Calculated properties

| compound | space group | functional | result |
|---|---|---|---|
| rhombohedral barium titanium oxide | - | r2SCAN meta-GGA | Kurtz–Perry effective second-harmonic generation coefficient dKP 13.4 pm/V; largest nonlinear optical coefficient d with fundamental and second harmonic polarised in the same direction 20.9 pm/V; Miller's delta 0.174 pm/V |
| Zn3InAlSe6 (zinc indium aluminum selenide) | R3, no. 146 | r2SCAN meta-GGA | Kurtz–Perry effective second-harmonic generation coefficient dKP 12.8 pm/V; largest nonlinear optical coefficient d with fundamental and second harmonic polarised in the same direction 25.3 pm/V; Miller's delta 0.089 pm/V |
| ZrTi2O6 (zirconium titanium oxide) | Cm, no. 8 | r2SCAN meta-GGA | Kurtz–Perry effective second-harmonic generation coefficient dKP 6.40 pm/V; largest nonlinear optical coefficient d with fundamental and second harmonic polarised in the same direction 9.35 pm/V; Miller's delta 0.076 pm/V |
| Ag2CdI4 | I-42m | r2SCAN meta-GGA | Kurtz–Perry effective second-harmonic generation coefficient dKP 8.21 pm/V; largest nonlinear optical coefficient d with fundamental and second harmonic polarised in the same direction 11.2 pm/V; Miller's delta 0.191 pm/V |
| CdZn2S3 (cadmium zinc sulfide) | Cc, no. 9 | r2SCAN meta-GGA | Kurtz–Perry effective second-harmonic generation coefficient dKP 10.1 pm/V; largest nonlinear optical coefficient d with fundamental and second harmonic polarised in the same direction 13.9 pm/V; Miller's delta 0.111 pm/V |
| NH4AgWS4 | I-4 | r2SCAN meta-GGA | Kurtz–Perry effective second-harmonic generation coefficient dKP 16.1 pm/V; largest nonlinear optical coefficient d with fundamental and second harmonic polarised in the same direction 22.0 pm/V; Miller's delta 0.246 pm/V |
| SrAlSiH | P3m1 | r2SCAN meta-GGA | Kurtz–Perry effective second-harmonic generation coefficient dKP 125 pm/V; largest nonlinear optical coefficient d with fundamental and second harmonic polarised in the same direction 245 pm/V; Miller's delta 0.115 pm/V |
| TiFeRuSi | F-43m | r2SCAN meta-GGA | Kurtz–Perry effective second-harmonic generation coefficient dKP 48.4 pm/V; largest nonlinear optical coefficient d with fundamental and second harmonic polarised in the same direction 66.1 pm/V; refractive index n 5.113; Miller's delta 0.003 pm/V |
| Mg4B6O12S | I-43m, no. 217 | r2SCAN meta-GGA | Kurtz–Perry effective second-harmonic generation coefficient dKP 0.79 pm/V; largest nonlinear optical coefficient d with fundamental and second harmonic polarised in the same direction 1.08 pm/V; refractive index n 1.686; Miller's delta 0.127 pm/V |
| YInSeS | P-6m2 | r2SCAN meta-GGA | Kurtz–Perry effective second-harmonic generation coefficient dKP 6.95 pm/V; largest nonlinear optical coefficient d with fundamental and second harmonic polarised in the same direction 10.1 pm/V; Miller's delta 0.019 pm/V |
| lanthanum pyrosilicate | P1, no. 1 | r2SCAN meta-GGA | Kurtz–Perry effective second-harmonic generation coefficient dKP 0.67 pm/V; largest nonlinear optical coefficient d with fundamental and second harmonic polarised in the same direction 1.21 pm/V; Miller's delta 0.047 pm/V |
| AgAlO2 | R3m | r2SCAN meta-GGA | Kurtz–Perry effective second-harmonic generation coefficient dKP 18.7 pm/V; largest nonlinear optical coefficient d with fundamental and second harmonic polarised in the same direction 27.0 pm/V; Miller's delta 0.272 pm/V |